Simulation summary

Formula; Case; Method; Remark; E_sol(Sc), bixbyite Sc2O3 consumed, monoclinic HfO2 released [eV per Sc]; ΔE_vac(doped) − ΔE_vac(undoped), both taken as the originally higher-E_vac face minus the originally lower one [eV]
a free-standing (100) film of 6 cation layers cut from polar orthorhombic (Pca21) Hf0.5Zr0.5O2; polar axis c, Hf and Zr in alternate planes, 1×2 cell, bare, doped with 2 Sc for Hf and 1 O vacancy per 51 Å² cell, dopants in the outermost cation layer at the face with the lower vacuum level before doping; LDA on r2SCAN+rVV10 geometries; not checked against measurements; -0.202; 0.41